When InVO4 [I41/a] is calculated with MACE-MPA-0 (machine-learned potential), the elastic tensor component C44 is 21.93 GPa, the Poisson's ratio (Hill) is 0.401, the aggregate compressional wave velocity VP is 5.463 km s⁻¹, the transverse elastic wave velocity in the polycrystal is 2.222 km s⁻¹ and the θD^el is 332.2 K.

When RuPtNi3Al5 [P4mm] is calculated with PET-OMat-S (machine-learned potential), the elastic tensor component C44 is 103.4 GPa, the Poisson's ratio (Hill) is 0.314, the aggregate compressional wave velocity VP is 5.820 km s⁻¹, the transverse elastic wave velocity in the polycrystal is 3.033 km s⁻¹ and the θD^el is 430.9 K.

We ran HSE06 on KTlSe2 [I4/mcm] and found that its elastic tensor component C44 is 6.96 GPa, its Poisson's ratio (Hill) is 0.265, its aggregate compressional wave velocity VP is 2.481 km s⁻¹, its transverse elastic wave velocity in the polycrystal is 1.403 km s⁻¹ and its θD^el is 149.4 K.

We ran MACE-MPA-0 (machine-learned potential) on Y2Sc2CSn2 [I4/mmm] and found that its elastic tensor component C44 is 39.68 GPa, its Poisson's ratio (Hill) is 0.218, its aggregate compressional wave velocity VP is 5.237 km s⁻¹, its transverse elastic wave velocity in the polycrystal is 3.143 km s⁻¹ and its θD^el is 365.8 K.

When PdNiIn2 [Fm-3m] is calculated with GGA-PBEsol, the elastic tensor component C44 is 58.11 GPa, the Poisson's ratio (Hill) is 0.386, the aggregate compressional wave velocity VP is 4.240 km s⁻¹, the transverse elastic wave velocity in the polycrystal is 1.827 km s⁻¹ and the θD^el is 243.3 K.

When Hf6CN2 [P-31m] is calculated with PET-OMAD-S (machine-learned potential), the elastic tensor component C44 is 58.98 GPa, the Poisson's ratio (Hill) is 0.275, the aggregate compressional wave velocity VP is 4.453 km s⁻¹, the transverse elastic wave velocity in the polycrystal is 2.480 km s⁻¹ and the θD^el is 330.1 K.

We ran SevenNet-0 (machine-learned potential) on YSc2S3 [P-3m1] and found that its elastic tensor component C44 is 45.46 GPa, its Poisson's ratio (Hill) is 0.357, its aggregate compressional wave velocity VP is 5.702 km s⁻¹, its transverse elastic wave velocity in the polycrystal is 2.691 km s⁻¹ and its θD^el is 337.5 K.

When Ni3AgAl4 [R3m] is calculated with EAM (force field), the elastic tensor component C44 is 31.34 GPa, the Poisson's ratio (Hill) is 0.331, the aggregate compressional wave velocity VP is 4.750 km s⁻¹, the transverse elastic wave velocity in the polycrystal is 2.390 km s⁻¹ and the θD^el is 324.8 K.

We ran HSE06 on Cs3InBr4 [I4/mmm] and found that its elastic tensor component C44 is 3.33 GPa, its Poisson's ratio (Hill) is 0.304, its aggregate compressional wave velocity VP is 2.282 km s⁻¹, its transverse elastic wave velocity in the polycrystal is 1.211 km s⁻¹ and its θD^el is 111.9 K.

We ran PET-MAD-S 1.6+D3(BJ) (machine-learned potential) on La5Y3S8 [R-3m] and found that its elastic tensor component C44 is 65.15 GPa and its Poisson's ratio (Hill) is 0.289.

We ran SevenNet-l3i5 (machine-learned potential) on Zr4PdAg [P4/mmm] and found that its elastic tensor component C44 is 31.76 GPa, its Poisson's ratio (Hill) is 0.387, its aggregate compressional wave velocity VP is 4.244 km s⁻¹, its transverse elastic wave velocity in the polycrystal is 1.821 km s⁻¹ and its θD^el is 222.2 K.

We ran EAM (force field) on Ni2CuAl [R-3m] and found that its elastic tensor component C44 is 28.29 GPa and its Poisson's ratio (Hill) is 0.285.